Calculated properties

At the optB88-vdW//r²SCAN+rVV10 level, the reaction SiMe2(nBu)(NMe2) → SiMe2(nBu)* + NMe2* (SiMe2(nBu)(NMe2) = butyl(dimethylamino)dimethylsilane) on bare Ru(0001) (1.01 nm² cell) (remark: not checked against measurements) shows a reaction energy (from the separated reactants to the adsorbed products, with the surface annealed) of -1.97 eV.